crystal, system, functional, remark, mean energy of reaction for building up this coverage from zero [eV]
"initially bare Cu(110), after adsorbing 1.4 S per nm²", "reaction S(g) → S(surface), 0.72 nm² cell", RPBE//r2SCAN+rVV10, r2SCAN+rVV10 missed its lab check, -4.30